Calculated properties

Task: estimate the GGA-PBEsol result for ZnSnSe2 (Pm).
Answer: mean distance from Zn to its 4 nearest neighbours 2.478 Å

Q: What does r²SCAN give for Mg3Zn3SSe5 (Cm) (superlattice, 2/2 stacking)?
A: The mean distance from Zn to its 4 nearest neighbours is 2.464 Å and the mean distance from Mg to its 4 nearest neighbours is 2.524 Å.

Q: What does r²SCAN give for Zn6SSe5 (Cm)?
A: The mean distance from Zn to its 4 nearest neighbours is 2.435 Å.

Task: estimate the GGA-PBEsol result for MgZnSn2Se4 (Pm) (superlattice, 2/2 stacking).
Answer: mean distance from Zn to its 4 nearest neighbours 2.485 Å and mean distance from Mg to its 4 nearest neighbours 2.586 Å